{"formula": "interstitial H near the Al2O3/Si(001) interface", "case": "0.8 Å into the Si from interface 1, the upper (001) face of Si against Al2O3, bonded to 1 O at charge +1, bonded to 1 Si at charge -1, Fermi level at the VBM of Si, against H2 molecules", "xc": "HSE", "remark": "one site in one model; its depth differs with its charge; not checked against measurements", "formation energy (charge +1) [eV]": -0.34}
{"formula": "CHOH on (131)-oriented C54 TiSi2 with a mixed Si/Ti terminating layer (crystal axes chosen so that a < b < c)", "xc": "rev-vdW-DF2", "remark": "this method missed its lab check", "formation energy (against CH4(g), H2O(g) and H2(g)) [eV]": 0.95}
{"formula": "H* on chd-precovered Ru(10-15) (1.2 chd nm⁻²)", "case": "1.69 nm² cell, chd: 1,3-cyclohexadiene", "xc": "rev-vdW-DF2", "remark": "this method missed its lab check on clean surfaces", "formation energy (against H2(g)) [eV]": -0.63}
{"formula": "near-interfacial O_i defect in the SiO2-on-4H-SiC(1-100) structure", "case": "0.1 Å into the amorphous SiO2 from interface 2, bonded to 1 C + 2 Si at charge +2, bonded to 2 Si at charge -2, Fermi level at the VBM of 4H-SiC, against O2 molecules", "xc": "r²SCAN", "remark": "one site in one model; not checked against measurements", "formation energy (charge +2) [eV]": -1.89, "formation energy (charge +1) [eV]": -2.04, "formation energy (charge 0) [eV]": -1.35}
{"formula": "cyclo[CCH2CHCHCHCHCH2CH] adsorbed on Al/Cu-terminated θ-CuAl2(101)", "xc": "RPBE//rev-vdW-DF2", "remark": "the same calculation in rev-vdW-DF2 missed its lab check; the surface itself rearranges", "formation energy (against CH4(g) and H2(g)) [eV]": 11.09}
{"formula": "single N2 molecule in an interstitial position in amorphous 1:1 Ga-Zn oxide", "case": "relative to N2 in the gas phase, Fermi level at the CBM, averaged over positions next to voids", "xc": "r²SCAN", "remark": "a learned potential made the glass; not checked against measurements; without dispersion", "formation energy (charge 0) [eV]": 0.83}
{"formula": "H* on Ir(111) precovered with 2.5 hfac/nm²", "case": "1.61 nm² cell, hfac: hexafluoroacetylacetonate", "xc": "r²SCAN+rVV10//rev-vdW-DF2", "remark": "the same calculation in rev-vdW-DF2 missed its lab check on clean surfaces", "formation energy (against H2(g)) [eV]": -0.58}
{"formula": "Sb on Si's site near the interface of pseudomorphic Si0.75Ge0.25 on Si(001)", "case": "2.0 Å into the Si from interface 1, at a site bonded to 4 Si, Fermi level at the VBM of Si0.75Ge0.25, against rhombohedral Sb and Si", "xc": "HSE", "remark": "one site in one model; not checked against measurements", "formation energy (charge +1) [eV]": 0.33}
{"formula": "Al(CH3)Cl* on Al3Ta(110) (Al-terminated) with 9.3 C per nm² pre-adsorbed", "case": "1.4 nm² of surface per periodic cell", "xc": "r²SCAN+rVV10//rev-vdW-DF2", "remark": "the same calculation in rev-vdW-DF2 missed its lab check on clean surfaces; the surface itself rearranges; the layer rearranges into a higher form than its reference, and a lower one may exist; an adsorbed state may be short-lived; the layer has a lower arrangement that the search missed; the search may have missed a lower arrangement of the layer; may include a further rebuilding of the surface", "formation energy (against Al(s), CH4(g), HCl(g) and H2(g)) [eV]": -2.71}
{"formula": "interstitial H near the interface of Al2O3 on Al0.25Ga0.75N(0001)", "case": "5.0 Å into the Al0.25Ga0.75N from interface 2, the N face, (000-1), of Al0.25Ga0.75N against Al2O3, bonded to 1 N at charge +1, bonded to 1 Al + 2 Ga at charge -1, Fermi level at the VBM of Al0.25Ga0.75N, against H2 molecules", "xc": "HSE", "remark": "one site in one model; not checked against measurements", "formation energy (charge +1) [eV]": -0.93, "formation energy (charge 0) [eV]": 2.97, "formation energy (charge -1) [eV]": 5.04}
{"formula": "COOH on Rh(211) in the presence of preadsorbed EtCp (1.7 ligands/nm²)", "case": "1.78 nm² of surface per periodic cell", "xc": "RPBE//rev-vdW-DF2", "remark": "the same calculation in rev-vdW-DF2 missed its lab check on clean surfaces", "formation energy (against H2O(g), CH4(g) and H2(g)) [eV]": 1.54}
{"formula": "SiBrI2 adsorbed on Si-terminated Mo5Si3(110)", "xc": "optB88-vdW//rev-vdW-DF2", "remark": "the same calculation in rev-vdW-DF2 missed its lab check", "formation energy (against HBr(g), SiH4(g), HI(g) and H2(g)) [eV]": -3.91}
{"formula": "Ni/Si-terminated NiSi(111) precovered with 1.9 (EtCp) per nm², with SiH3SiH2 adsorbed", "case": "1.54 nm² of surface per periodic cell", "xc": "r²SCAN+rVV10//rev-vdW-DF2", "remark": "the same calculation in rev-vdW-DF2 missed its lab check on clean surfaces", "formation energy (against SiH4(g) and H2(g)) [eV]": -1.07}
{"formula": "an O vacancy near the interface of SiO2 on relaxed Si0.25Ge0.75(001)", "case": "4.0 Å into the amorphous SiO2 from interface 1, at a site bonded to 2 Si, Fermi level at the VBM of Si0.25Ge0.75, against O2 molecules", "xc": "r²SCAN", "remark": "one site in one model; not converged with the cell's size; not checked against measurements", "formation energy (charge +2) [eV]": 9.59}
{"formula": "SiClF adsorbed on Si-terminated ZrSi2(021) (axes c < a < b)", "xc": "optB88-vdW//rev-vdW-DF2", "remark": "the same calculation in rev-vdW-DF2 missed its lab check", "formation energy (against HF(g), SiH4(g), HCl(g) and H2(g)) [eV]": -2.89}
{"formula": "an interstitial N2 molecule in amorphous In-Ga-Zn oxide (In:Ga:Zn = 5:1:6)", "case": "at a site beside a void where it rests at charge 0 as an N2 molecule, with N bonded to no metal, and N bonded to no metal, Fermi level at the conduction band minimum, against N2 gas", "xc": "DD-PBE0", "remark": "a learned potential made the glass; not checked against measurements; without dispersion; one site in one model; includes a lasting rearrangement of the glass", "formation energy (charge 0) [eV]": 1.31}
{"formula": "SiCl2CH3 on a tetragonal MoSi2(110) surface terminated by both Mo and Si atoms", "xc": "r²SCAN+rVV10//rev-vdW-DF2", "remark": "the same calculation in rev-vdW-DF2 missed its lab check", "formation energy (against CH4(g), SiH4(g), HCl(g) and H2(g)) [eV]": -2.89}
{"formula": "atomic Si adsorbed on Si-terminated Mo3Si(110) precovered with 4.4 Cl per nm²", "case": "1.35 nm² of surface per periodic cell", "xc": "r²SCAN+rVV10//rev-vdW-DF2", "remark": "the same calculation in rev-vdW-DF2 missed its lab check on clean surfaces", "formation energy (against SiH4(g) and H2(g)) [eV]": -0.36, "change in adsorption energy from the clean surface (positive if weaker) [eV]": 0.16}
{"formula": "SiH2CH3 adsorbed on Ru/Si-terminated CsCl-type RuSi(110) precovered with 16.5 Ru per nm²", "case": "0.97 nm² of surface per periodic cell", "xc": "r²SCAN+rVV10//rev-vdW-DF2", "remark": "the same calculation in rev-vdW-DF2 missed its lab check on clean surfaces; the program warned about an electronic state", "formation energy (against CH4(g), SiH4(g) and H2(g)) [eV]": -2.59, "change in adsorption energy from the clean surface (positive if weaker) [eV]": -1.33}
{"formula": "SiIOCH3 adsorbed on Si-terminated HfSi(210) (axes b < c < a)", "xc": "optB88-vdW//rev-vdW-DF2", "remark": "the same calculation in rev-vdW-DF2 missed its lab check", "formation energy (against CH4(g), H2O(g), SiH4(g), HI(g) and H2(g)) [eV]": -2.05}
{"formula": "interstitial O near the interface of Al2SiO5 on GaN(0001)", "case": "3.1 Å into the amorphous Al2SiO5 from interface 2, the N face, (000-1), of GaN against Al2SiO5, bonded to 1 Al + 1 O at charge +1, bonded to 1 Al + 1 Si at charge -2, Fermi level at the VBM of GaN, against O2 molecules", "xc": "r²SCAN", "remark": "one site in one model; includes a wider rearrangement of the stack; the defect moves or rebonds away from this site; not checked against measurements", "formation energy (charge -2) [eV]": 3.08}
{"formula": "H atom in an interstitial position near the boundary between orthorhombic HfO2(100) and amorphous SiO2", "case": "3.5 Å into the orthorhombic HfO2 from interface 1, bonded to 1 O at charge +1, bonded to 3 Hf at charge -1, Fermi level at the VBM of orthorhombic HfO2, against H2 molecules", "xc": "r²SCAN", "remark": "one site in one model; not checked against measurements", "formation energy (charge +1) [eV]": -1.83, "formation energy (charge -1) [eV]": 4.44}
{"formula": "Hf(CH3O) adsorbed on Hf/N-terminated HfN(100)", "xc": "rev-vdW-DF2", "remark": "this method missed its lab check", "formation energy (against Hf(s), CH4(g), H2O(g) and H2(g)) [eV]": 0.72}
{"formula": "near-interface Zn_Hf in an a-HfO2/a-InGa3Zn2O8 stack", "case": "interface 1, 1.7 Å into amorphous HfO2, O coordination 6, Fermi energy at the top of the a-InGa3Zn2O8 valence band, referenced to hcp Zn and hcp Hf", "xc": "HSE", "remark": "one site in one model; not converged with the cell's size; a hybrid's energy for a metal is a doubtful reference; not checked against measurements", "formation energy (charge -1) [eV]": 11.08, "formation energy (charge -2) [eV]": 12.73}